Simulation summary

trigonal MnZnSe2 [No. 156] by DFT-r2SCAN => magnetization M 1.25 Bohr magnetons per atom
FeI2, nanosheet, -2% uniaxial strain along a shortest lattice vector by DFT-PBEsol => magnetization M 1.33 Bohr magnetons per atom
monoclinic Mn5Se8 [No. 12] by TPSS => magnetization M 0.17 Bohr magnetons per atom
hexagonal Ti2Cr2AlN3 [No. 186], -3% biaxial strain in the (0001) plane by optB88-vdW (remark: doubtful: a reported test of magnetic order or of stability may not show what is said of it) => magnetization M 0.43 Bohr magnetons per atom
orthorhombic ScTi2V [No. 25], on the lattice of ScHf2V by DFT-PBEsol => magnetization M 0.28 Bohr magnetons per atom
orthorhombic VMn3O8 [No. 47], +1% biaxial strain in the (010) plane by DFT (LDA) => magnetization M 0.28 Bohr magnetons per atom
trigonal Sr3ZnV2O9 [No. 164] by PBE+U => magnetization M 0.00 Bohr magnetons per atom
cubic Ba4AgV3O12 [No. 229] by DFT-r2SCAN => magnetization M 0.00 Bohr magnetons per atom
LuCoO3 perovskite by PBE+U => magnetization M 0.00 Bohr magnetons per atom
MnPO3, nanosheet by DFT-HSE06 (remark: not the ground state) => magnetization M 1.00 Bohr magnetons per atom
orthorhombic Ti3VO8 [No. 21], -2% uniaxial strain along [100] by DFT-PBEsol => magnetization M 0.08 Bohr magnetons per atom
orthorhombic CoNi3 [No. 65], -2% biaxial strain in the (001) plane by vdW-DF-cx => magnetization M 0.87 Bohr magnetons per atom [expt.: unstrained Co0.25Ni0.75 (alloy, fcc, Fm-3m): saturation moment per atom = 0.876 μB (298 K)]
InVSe4 [P2/m], +3% shear strain between [001] and [010] by PBE+D3(BJ) => magnetization M 0.07 Bohr magnetons per atom
CoPt2Ni [Pmmm], -1.5% biaxial strain in the (100) plane by DFT-PBEsol => magnetization M 0.79 Bohr magnetons per atom
CuFeSe2 [P3m1], -0.75% biaxial strain in the (0001) plane by DFT (LDA) => magnetization M 0.90 Bohr magnetons per atom
orthorhombic RuCo7 [No. 38] by DFT-PBE => magnetization M 1.38 Bohr magnetons per atom